DFT results

## am-Ga2O3, Ga atom (bonded to 4 O and 1 H; to 5 O without the defect; 2.08 Å from the defect) at an O vacancy holding one H (charge +1; as H on metal; the missing O was bonded to 3 Ga; nearest metals Ga at 1.9 Å, Ga at 2.1 Å, Ga at 2.1 Å, Ga at 3.0 Å and Ga at 3.2 Å)
HSE06 on r2SCAN geometries results
remark: such values missed their lab check; a learned potential made the glass
⁷¹Ga quadrupole coupling C_Q (eQV_zz/h): -20.2 MHz

## amorphous Ga-Zn oxide (Ga:Zn = 1:2), Ga atom (bonded to 4 O at 1.82 to 1.85 Å), defect-free, quenched sample 4
LAK on r2SCAN geometries results
remark: such values missed their lab check; a learned potential made the glass
⁷¹Ga quadrupole coupling C_Q (eQV_zz/h): 7.4 MHz

## a-InGaZnO (In:Ga:Zn = 1:3:6), Ga atom (bonded to 4 O; 3.56 Å from the defect) at an O vacancy (charge +2; the missing O was bonded to 1 Ga and 3 Zn; nearest metals Ga at 2.0 Å, Zn at 2.1 Å, Zn at 2.7 Å, Zn at 2.8 Å and Ga at 3.4 Å)
LAK on r2SCAN geometries results
remark: such values missed their lab check; a learned potential made the glass
⁷¹Ga quadrupole coupling C_Q (eQV_zz/h): 10.7 MHz

## Ga-Zn-O in the amorphous phase (Ga:Zn at. ratio 1:1), Ga atom (bonded to 4 O; 3.81 Å from the defect) at interstitial H (charge +1; as a hydroxyl; nearest metals Ga at 2.4 Å, Zn at 2.7 Å, Ga at 2.8 Å, Zn at 2.8 Å and Ga at 3.4 Å)
DFT-r2SCAN results
remark: such values missed their lab check; a learned potential made the glass
⁷¹Ga quadrupole coupling C_Q (eQV_zz/h): -20.2 MHz
EFG asymmetry parameter η: 0.24

## a-InGaZnO (In:Ga:Zn = 3:2:1), Ga atom (bonded to 4 O at 1.81 to 1.86 Å), defect-free, melt-quenched sample 7
r2SCAN with semicore states results
remark: such values missed their lab check; a learned potential made the glass; the sign means little, as η is near 1
⁷¹Ga quadrupole coupling C_Q (eQV_zz/h): -9.9 MHz

## In-Ga-O in the amorphous phase (In:Ga at. ratio 1:1), Ga atom (bonded to 5 O; 3.67 Å from the defect) at an O vacancy holding two H (charge +2; as one H on metal and a hydroxyl; the missing O was bonded to 2 In and 1 Ga; nearest metals Ga at 1.8 Å, In at 2.3 Å, In at 2.9 Å, In at 3.7 Å and Ga at 3.7 Å)
DFT-r2SCAN results
remark: such values missed their lab check; a learned potential made the glass
⁷¹Ga quadrupole coupling C_Q (eQV_zz/h): -13.8 MHz
EFG asymmetry parameter η: 0.55

## amorphous In-Ga-Zn oxide (In:Ga:Zn = 1:4:1), Ga atom (bonded to 4 O; 2.97 Å from the defect) at interstitial H (charge -1; as H on metal; nearest metals Ga at 1.6 Å, Zn at 2.4 Å, Ga at 2.8 Å, Zn at 2.9 Å and Ga at 3.0 Å)
LAK on r2SCAN geometries results
remark: such values missed their lab check; a learned potential made the glass; usually not the lowest form at this charge; the sign means little, as η is near 1
⁷¹Ga quadrupole coupling C_Q (eQV_zz/h): 12.9 MHz

## amorphous In-Ga-Zn oxide (In:Ga:Zn = 1:3:2), Ga atom (bonded to 4 O; 3.58 Å from the defect) at interstitial H (charge -1; as H on metal; nearest metals Zn at 1.7 Å, Zn at 1.7 Å, Ga at 2.6 Å, Ga at 3.0 Å and Zn at 3.6 Å)
LAK on r2SCAN geometries results
remark: such values missed their lab check; a learned potential made the glass; usually not the lowest form at this charge
⁷¹Ga quadrupole coupling C_Q (eQV_zz/h): 20.0 MHz

## Ga-Zn-O in the amorphous phase (Ga:Zn at. ratio 2:1), Ga atom (bonded to 4 O at 1.83 to 1.91 Å), defect-free, melt-quenched sample 4
LAK on r2SCAN geometries results
remark: such values missed their lab check; a learned potential made the glass
⁷¹Ga quadrupole coupling C_Q (eQV_zz/h): 18.2 MHz

## a-InGaZnO (In:Ga:Zn = 2:3:1), Ga atom (bonded to 4 O; to 5 O without the defect; 2.51 Å from the defect) at an O vacancy (charge 0; the missing O was bonded to 3 In and 1 Ga; nearest metals In at 1.7 Å, In at 2.3 Å, Ga at 2.5 Å, Ga at 2.8 Å and In at 2.8 Å)
HSE06 on r2SCAN geometries results
remark: such values missed their lab check; a learned potential made the glass
⁷¹Ga quadrupole coupling C_Q (eQV_zz/h): 10.8 MHz

## In-Ga-O in the amorphous phase (In:Ga at. ratio 3:1), Ga atom (bonded to 5 O at 1.85 to 2.04 Å), defect-free, melt-quenched sample 5
LAK on r2SCAN geometries results
remark: such values missed their lab check; a learned potential made the glass
⁷¹Ga quadrupole coupling C_Q (eQV_zz/h): -14.9 MHz

## amorphous In-Ga-Zn oxide (In:Ga:Zn = 4:1:1), Ga atom (bonded to 5 O; 3.87 Å from the defect) at an O vacancy with one H 4.1 Å away (charge -1; as H on metal; the missing O was bonded to 3 In and 1 Ga; the metals nearest to the vacant site are In at 1.6 Å, In at 1.7 Å, In at 2.5 Å, In at 3.3 Å and In at 3.4 Å)
DFT-r2SCAN results
remark: such values missed their lab check; a learned potential made the glass; it may ionize in a larger cell; metals trap two of the electrons, and in HSE06 such forms are almost never as stable as charge +1
⁷¹Ga quadrupole coupling C_Q (eQV_zz/h): 14.5 MHz
EFG asymmetry parameter η: 0.51

## Ga-Zn-O in the amorphous phase (Ga:Zn at. ratio 5:1), Ga atom (with a share of the trapped electrons; neighbours O at 1.84, 1.91 and 2.00 Å; nearest metal Ga at 2.52 Å; 1.21 Å from the defect) at an O vacancy (charge 0; the missing O was bonded to 2 Ga and 1 Zn; nearest metals Ga at 1.2 Å, Ga at 1.6 Å, Zn at 2.5 Å, Ga at 3.1 Å and Ga at 3.3 Å)
DFT-r2SCAN results
remark: such values missed their lab check; a learned potential made the glass; the sign means little, as η is near 1
⁷¹Ga quadrupole coupling C_Q (eQV_zz/h): 25.5 MHz
EFG asymmetry parameter η: 0.89

## amorphous Ga-Zn oxide (Ga:Zn = 1:5), Ga atom (neighbours O at 1.81, 1.83 and 1.86 Å; H at 1.64 Å; nearest metal Zn at 2.88 Å; 1.64 Å from the defect) at an O vacancy holding two H (charge +2; as one H on metal and a hydroxyl; the missing O was bonded to 1 Ga and 3 Zn; nearest metals Ga at 1.7 Å, Zn at 2.1 Å, Zn at 2.1 Å, Zn at 2.3 Å and Zn at 3.4 Å)
DFT-r2SCAN results
remark: such values missed their lab check; a learned potential made the glass
⁷¹Ga quadrupole coupling C_Q (eQV_zz/h): 10.8 MHz
EFG asymmetry parameter η: 0.36

## In-Ga-O in the amorphous phase (In:Ga at. ratio 1:5), Ga atom (bonded to 4 O; 3.90 Å from the defect) at interstitial H (charge -1; as a hydroxyl; nearest metals Ga at 2.6 Å, Ga at 2.6 Å, Ga at 2.8 Å, Ga at 2.8 Å and In at 3.0 Å)
HSE06 on r2SCAN geometries results
remark: such values missed their lab check; a learned potential made the glass; the structure isn't a minimum in HSE06; metals trap two of the electrons, and in HSE06 such forms are almost never as stable as charge +1; includes a lasting rearrangement of the glass; the sign means little, as η is near 1
⁷¹Ga quadrupole coupling C_Q (eQV_zz/h): 19.2 MHz

## In-Ga-O in the amorphous phase (In:Ga at. ratio 2:1), Ga atom (bonded to 5 O; 3.78 Å from the defect) at interstitial H (charge +1; as a hydroxyl; nearest metals Ga at 2.4 Å, In at 2.6 Å, Ga at 2.7 Å, In at 2.7 Å and Ga at 2.8 Å)
LAK on r2SCAN geometries results
remark: such values missed their lab check; a learned potential made the glass
⁷¹Ga quadrupole coupling C_Q (eQV_zz/h): 8.1 MHz

## amorphous In-Ga oxide (In:Ga = 1:2), Ga atom (bonded to 4 O at 1.82 to 1.99 Å), defect-free, quenched sample 4
LAK on r2SCAN geometries results
remark: such values missed their lab check; a learned potential made the glass
⁷¹Ga quadrupole coupling C_Q (eQV_zz/h): -28.5 MHz

## a-InGaZnO (In:Ga:Zn = 2:1:3), Ga atom (bonded to 4 O at 1.84 to 1.91 Å), defect-free, melt-quenched sample 3
LAK on r2SCAN geometries results
remark: such values missed their lab check; a learned potential made the glass
⁷¹Ga quadrupole coupling C_Q (eQV_zz/h): 13.5 MHz

## amorphous InGaZnO4 (cooled at 3 K/ps), Ga atom (bonded to 4 O; 3.69 Å from the defect) at an O vacancy with one H 2.2 Å away (charge -1; as H on metal; the missing O was bonded to 2 Ga and 1 Zn; the metals nearest to the vacant site are Ga at 1.6 Å, Ga at 1.6 Å, Zn at 2.1 Å, Ga at 3.2 Å and Zn at 3.4 Å)
LAK on r2SCAN geometries results
remark: such values missed their lab check; a learned potential made the glass; metals trap two of the electrons, and in HSE06 such forms are almost never as stable as charge +1
⁷¹Ga quadrupole coupling C_Q (eQV_zz/h): -20.4 MHz